Calculated properties

Crystal  Space group  Case  Functional  Remark  Highest zone-center phonon [cm⁻¹]
BaLa3Pd  Pm-3m  -  LDA  without LO-TO splitting  150
niobium digermanide  I4/mmm  lattice parameters set to WGe2 values  r2SCAN  without LO-TO splitting  252
NiAuIn  Imma  uniaxial strain ∥ [010]: +1%  PBEsol  without LO-TO splitting  253
SrAg2S2  I41/amd  -1% uniaxial strain along [110]  PET-OMat-S (machine-learned potential)  without LO-TO splitting  329
SrCu2P  I-4m2  -  PET-OMat-S (machine-learned potential)  without LO-TO splitting  308
Hf6N2O  P-31m  -  r2SCAN  without LO-TO splitting  519
CuGeSb  P213  -  r2SCAN  without LO-TO splitting  204
HgGa4Sb4S  R3m  on the lattice of HgIn4Sb4S  r2SCAN  without LO-TO splitting  286